DFT results

When tetrahydroxydiboron in P2₁/c is calculated with r2SCAN+rVV10, the n(H 1s) per atom summed over filled states is 0.4, the occupied H 1s band centre relative to the VBM is -6.90 eV, the n(B 2p) per atom summed over filled states is 1.4, the occupied B 2p band centre relative to the VBM is -3.57 eV, the n(O 2p) per atom summed over filled states is 4.9 and the occupied O 2p band centre relative to the VBM is -3.71 eV.

We ran r2SCAN+rVV10 on BaPb₂S₃ in Immm and found that its density of states effective mass for electrons is 1.1 m0, its NC (300 K) is 2.9e+19 cm^-3, its energy difference between the first and second conduction bands is 0.10 eV, its valence-band hole effective mass is 0.40 m0, its effective hole mass for density of states calculations is 1.0 m0 and its hole effective density of states (Nv) at 300 K is 2.5e+19 cm^-3.

When CuF₄Sr in Cmc2₁ is calculated with r2SCAN meta-GGA, the effective mass of electrons is 10.00 m0.

When AsClTe in P3m1 is calculated with HSE06 hybrid DFT, the calculated bandgap energy is 1.66 eV.

We ran r2SCAN+rVV10 on Po₂RbSc in R3̄m and found that its mh* (ab plane) is 0.26 m0 and its c-axis hole effective mass is 2.4 m0.

We ran r2SCAN meta-GGA on FePd₃Sc₄ in P4/mmm and found that its average Sc Bader charge is 1.52 e, its average Fe Bader charge is -1.40 e and its average Pd Bader charge is -1.56 e.

We ran r2SCAN meta-GGA on LaPtGe2 in Cmcm and found that its average interband ε₂ between 800 and 2500 nm is 28.

Experiment gives SnS (gamma) a bulk modulus of 86 GPa. We ran r2SCAN+rVV10 on π-tin monosulfide in P2₁3 and found that its bulk modulus B is 27 GPa.

When Ca3SnN in Pm-3m is calculated with r2SCAN meta-GGA, the minimum calcium–nitrogen bond distance d_min is 2.44 angstrom and the minimum calcium–tin bond distance d_min is 3.45 angstrom.

When BaH₈Na₂Pt in P3̄m1 is calculated with r2SCAN meta-GGA, the density of states effective mass for electrons is 1.0 m0, the NC (300 K) is 2.7e+19 cm^-3, the energy difference between the first and second conduction bands is 1.72 eV, the valence-band hole effective mass is 0.75 m0, the effective hole mass for density of states calculations is 1.1 m0 and the hole effective density of states (Nv) at 300 K is 3e+19 cm^-3.

When Zr8Sn2C3N3 in P-3m1 is calculated with r2SCAN meta-GGA, the atomic volume is 15.1 A^3/atom.

We ran r2SCAN meta-GGA on Al₂Au₂In in P6₃/mmc and found that its volume-specific absorption cross-section σ_abs/V of a small sphere in H₂O (400–700 nm) is 13 μm²/μm³ and its volume-specific absorption cross-section σ_abs/V of a small sphere in H₂O (700–1350 nm) is 3.7 μm²/μm³.

When RbMgMoF6 in Imma is calculated with r2SCAN+U, the electron effective mass along the b axis is 0.55 m0, the c-axis electron effective mass is 1.9 m0 and the electron effective mass along a is 2.0 m0.

When Ga₃Mg₂Tc in R3̄m is calculated with r2SCAN meta-GGA, the real part of the dielectric constant at a wavelength of 633 nm is 6.8 and the absorptive part ε2 of the complex permittivity for 633 nm light is 17.

We ran r2SCAN meta-GGA on Cu₂F₉InRb₃ in C2/m and found that its atomic volume is 15.2 A^3/atom.

We ran r2SCAN shifted to the HSE06 gap on Cu3AsS3 in C2/c and found that its calculated energy difference ΔE (absorption onset minus band gap) is 0.40 eV, its E_onset (direct absorption, α = 10/μm) is 2.48 eV, its linear absorption coefficient (direct transitions, 589 nm) is 0.00 per μm and its ideal solar cell efficiency for a 0.5 μm thick absorber with direct absorption only is 14.9 %.